First-principles data

[B3LYP-D4/C-PCM with no outer waters] aqueous [NbO(O2)(OH)(H2O)3] complex, distorted pentagonal bipyramidal, singlet, ligand bound by 2 O; ligand, in any protonation state: peroxide: minimum Nb–O_ligand bond length = 1.999 Å, longest bond length from Nb to the ligand's O = 2.005 Å, Nb–O bond length for the oxo ligand = 1.741 Å, Nb–O distance to the hydroxido ligand = 2.003 Å, r_min(Nb–O_water) = 2.228 Å, maximum Nb–O(water) bond length = 2.470 Å